DFT results

## Zr₄InB₂Se (P6̄m2, No. 187)
r2SCAN meta-GGA results
ρab (phonon-limited, 300 K): 32.62 uOhm cm
phonon-limited electrical resistivity ρc at 300 K: 336.7 uOhm cm
electron mean free path at 300 K: 4.400 nm

## LaScS₂ (R3m, No. 160)
r2SCAN meta-GGA results
room-temperature resistivity: 32.0 uOhm cm

## NaCdP (P4/nmm, No. 129)
DFT-LDA results
remark: without LO-TO splitting
highest optical phonon frequency at Γ: 288 1/cm

## Sc₂Se₃ (R3̄c, No. 167)
r2SCAN meta-GGA results
atomic volume: 24.4 Å^3/atom

## Rb₄Br₂IClF₄ (Amm2, No. 38), lattice fixed to that of Cs₄Br₂IClF₄
HSE06 hybrid DFT results
theoretical E_gap: 3.58 eV

## ScLiS2 (R-3m)
RPA@r2SCAN results
ΔHf: -1.89 eV atom⁻¹

## Zn₂SnO₄ (Imma, No. 74)
DFT (PBEsol) results
remark: doubtful: the gap is so narrow that the bands may be crossed or inverted
theoretical E_gap: 0.03 eV

## δ-AuSn (P63/mmc), +3% uniaxial strain along [1-100], other dimensions held
DFT (PBEsol) results
remark: without LO-TO splitting
highest optical phonon frequency at Γ: 160 1/cm

## marcasite-type RuN₂, at p = 3 GPa
r2SCAN meta-GGA results
theoretical E_gap: 0.00 eV

## Ga₃YN₄ (R3m, No. 160)
HSE06 hybrid DFT results
theoretical E_gap: 2.49 eV

## V₂SiMoC₄ (P3m1, No. 156), -1% isotropic strain within the (0001) plane
r2SCAN meta-GGA results
unit-cell edge length a: 3.114 Å
lattice constant c: 10.81 Å
theoretical density: 5.013 g/cm^3
average nearest-neighbor distance: 1.911 Å
minimum first-shell distance around V: 1.887 Å
distance from vanadium to the furthest atom in its first coordination sphere: 2.030 Å

## YAt3 (Cmcm)
HSE06+D3(BJ) results
lowest optical-branch frequency at the BZ center (negative for an imaginary mode): 33.84 1/cm